Computed values

According to r2SCAN+rVV10, a neutral O vacancy in Bi2O2(TeO3) (space group Aem2) (site 8d at 0.3 0.16 0.77, O-rich) has an E$_{form}$ of 2.74 eV.
According to r2SCAN+rVV10, the YN$_{3}$O$_{9}$ (1 0 1) surface (space group P2$_{1}$/c, #14) (terminated by half a layer of O, with half a layer of N$_{2}$O$_{4}$, YO, half a layer of O and NO beneath) has an O surface-atom displacement along the outward normal, referenced to the slab center of -0.01 Å.
According to HSE06, the Tl$_{6}$SCl$_{4}$ (0 0 1) surface (space group P4/mnc, #128) (terminated by half a layer of Cl, with Tl beneath, from the bulk band edges) has an E$_{vac}$ − E$_{CBM}$ of 3.38 eV.
At the r2SCAN level, a (1 0 $\bar{1}$) slab of copper niobium oxide (CuNb$_{3}$O$_{8}$) (space group P2$_{1}$/c, #14) (terminated by 4 O, with Nb beneath, from the bulk band edges) shows an ionization energy of 5.52 eV.